Calculated properties

With r2SCAN ΔSCF on r2SCAN+rVV10 geometries, we obtain for a W atom (bonded to 6 F, and to As of the surface) of intact adsorbed WF6 on GaAs(110) (clean surface) (coverage 0.74 per nm²) (remark: its lab check passed, but had no case like this; its calibration, in a metal, may not carry over; less sure, as electrons probably drifted into a level that the hole pulls down; less sure for a transition metal in a compound) a W 4f7/2 core ionization energy (relative to the vacuum level of the surface with no adsorbate, calibrated using one experimental peak) of 41.08 eV.

Calculations on the reaction AlH3(N(CH3)3)* → AlH3* + N(CH3)3* on Ir(111) precovered with 3.1 acac per nm² (1.61 nm² cell, acac: acetylacetonate) with RPBE//rev-vdW-DF2 (remark: a bond is so stretched that an adsorbate may be little more than its pieces; the layer rearranges into a higher form than its reference, and a lower one may exist; an adsorbed state may be short-lived; it may split as it lands; the layer has a lower arrangement that the search missed; the barrier may be far too high, as the path may not begin at the reactant's lowest pose; the search may have missed a lower arrangement of the layer; only an estimate, as no saddle converged) yield an energy barrier for the surface reaction from the adsorbed initial state of 0.49 eV.

With r2SCAN+rVV10//rev-vdW-DF2, we obtain for SiH3 on the Si-terminated (112) surface of tetragonal MoSi2 bearing 2.4 (CH3)3CN species per nm² (1.65 nm² cell) (remark: the same calculation in rev-vdW-DF2 missed its lab check on clean surfaces) an E_f (vs. SiH4(g), H2(g)) of -0.54 eV.

With HISS, we obtain for Pt_{i} in α-alumina (net spin 1 μB at charge +1 and 0 μB at charge 0) (remark: such values missed their lab check) a photon energy of vertical emission on electron capture at charge +1, if radiative of 2.58 eV, an E_abs for electron photoemission to the conduction band from q = 0 (vertical) of 6.79 eV, a vertical transition energy for radiative hole capture, initial charge state 0 of 2.65 eV and a vertical absorption energy for exciting a valence band electron to the defect at charge +1 of 6.87 eV.

With r²SCAN, we obtain for Al_{Hf}–La_{Hf} in baddeleyite-type hafnium oxide (charge -2) (remark: such values missed their lab check, which had only other elements; the frozen core may make Hf's shifts 10 to 20% too large) an initial-state Hf 4f BE shift vs. pristine bulk (one atom, 2.9 Å from defect center) of -0.71 eV and an initial-state Hf 4f BE shift vs. pristine bulk (one atom, 3.0 Å from defect center) of -0.44 eV.

Calculations on Ag2Ca (Imma) with RPBE (remark: not checked against measurements) yield a specific Sharvin conductance, (111) plane of 0.510 ×10¹⁵ S/m² and an orientation-averaged ballistic conductance per unit area of 0.477 ×10¹⁵ S/m².

Calculations on a Ga atom (bonded to 3 N at 1.96 to 1.97 Å and 1 Ga at 2.85 Å; 1.9 Å from the defect's centre; 3.7 Å into the GaN from the interface) at an N vacancy (charge 0; spin moment 1 μB; 4.4 Å into the GaN from the interface) in a stack of GaN(1-100) with an overlayer of SiO2 with PBEsol ΔSCF on HSE06 geometries (remark: atoms' shifts narrowly missed their lab check; one small model of the interface) yield an initial-state Ga 2p binding energy shift relative to the same atom in the defect-free structure of 0.31 eV and a ΔEB^final(Ga 2p), screening term only, vs. the same atom without the defect of -0.53 eV.

With rev-vdW-DF2, we obtain for adsorbed Al(CH3)2 on the mixed Al/Ni-terminated (110) surface of NiAl with an ethylcyclopentadienyl (EtCp) precoverage of 3.0 per nm² (1.64 nm² cell) (remark: this method missed its lab check on clean surfaces; the clean surface's cell may differ in width) a shift in adsorption energy vs. the clean surface (positive if weaker) of 0.74 eV.

Calculations on the reaction PH3(g) + Cl* → PH2* + HCl(g) (exchange with a surface group; the two bonds swap partners) at a surface Si atom that is rebonded to a step on Cl-covered Si(001)-2×1 with rebonded SB steps (4.73 nm² cell) with RPBE//r2SCAN+rVV10 (remark: not checked against measurements; a higher saddle may lie on the way; the saddle covers only a later part of the step; the saddle covers only part of the step) yield a reverse activation barrier measured from the adsorbed final state of 0.15 eV.

With a mean-field microkinetic model on RPBE//rev-vdW-DF2 (worse than guessing on published processes), we obtain for thermal ALD of TiN on N/Ti-terminated TiN(100) using Ti(C6H6)2 and then (CH3)3CNH2 (doses: 10 Pa for 2 s then 100 Pa for 10 s, with 5 s purges) (remark: this model missed its lab check; the model lacks some of a nitride's states, so a lack of growth may be false; growth from the precursor alone may be false; the model has no sink for the precursor's carbon, so any that stays limits growth; no growth of TiN; that may be false, as this functional puts deposition too far uphill) a net N GPC at 100 °C of 0.00 atoms/nm², a net Ti GPC at 100 °C of 0.00 atoms/nm², a net N GPC at 200 °C of 0.00 atoms/nm², a net Ti GPC at 200 °C of 0.00 atoms/nm², a net N GPC at 300 °C of 0.00 atoms/nm² and a net Ti GPC at 300 °C of 0.00 atoms/nm².

Calculations on Os_{Zr} in baddeleyite (zirconia) (charge -1, spin 1/2, about C1 symmetry, nucleus: O with 3 Zr at 2.09 to 2.15 Å, 2.74 Å from the atom with the most spin) with HSE06 yield a ¹⁷O HFC principal value Aii (lowest in magnitude) of -23.9 MHz, a principal component of A(¹⁷O) with the second-largest magnitude of -24.0 MHz, a ¹⁷O principal hyperfine coupling constant (largest in magnitude) of -42.0 MHz and a core contribution to the ¹⁷O Fermi contact term of 4.44 MHz.

Calculations on a gain peak (mostly the rock of CH3 bonded to N; the 2nd highest in wavenumber of 3 such) in the infrared difference spectrum (after less before, reacting groups only, field normal to the surface, 20 cm-1 line width) of the step S-H* + Hf(NMe2)4 → S-Hf(NMe2)3* + HNMe2 on Ge(100)-(2×1) with coadsorbed SH and H (one pair per dimer, all SH along one edge of the dimer row) (1.3 nm² cell) with r2SCAN+rVV10 (remark: not checked against measurements; the product may have lower forms) yield an integrated absorption intensity A gained per cell, as for one IR line of equal height of 5.4 km/mol.

Calculations on a silicon vacancy near the interface of HfO2/SiO2 on the (001) surface of Si (7.2 Å into the Si from interface 1, the upper (001) face of Si against SiO2, at a site bonded to 4 Si) with r²SCAN (remark: one site in one model; a nearby site is lower; a lower state of another sort isn't counted; the defect moves or rebonds away from this site; the same calculation in HSE06 missed its lab check) yield an ε(0/-1) − E_VBM, Si of 0.36 eV.

With HSE06-D3//r2SCAN+rVV10, we obtain for CoCp2 adsorbed on bare hexagonal La2O3(0001) (coverage 0.83 per nm², intact) (remark: not checked against measurements) a ΔE_ads (negative means binding) of -0.97 eV.

Calculations on the transition state of the gas-phase oxidative addition Rh(hfac)(CO)2 + H2O → RhH(hfac)(OH)(CO)2 (singlet path; hfac: hexafluoroacetylacetonate) with ωB97X-D3(BJ) yield a r(O–H) for the bond being broken of 1.49 Å, a Mayer bond order (MBO) of the O–H bond being broken of 0.31, a Rh-O distance (forming bond) of 2.02 Å, a MBO(Rh···O) for the bond being formed of 0.65, a Rh-H distance (forming bond) of 1.57 Å and a MBO(Rh···H) for the bond being formed of 0.67.

Calculations on Li on Al's site next to Ti on Al's site in wurtzite AlN (P63mc) (charge +1, spin 1, about C1 symmetry, nucleus: Al with 4 N at 1.86 to 1.89 Å, 1.89 Å from the atom with the most spin) with PBEsol on HSE06 geometries (remark: the ground state is unsure; the sign means little, as η is near 1) yield a ²⁷Al CQ of -3.39 MHz.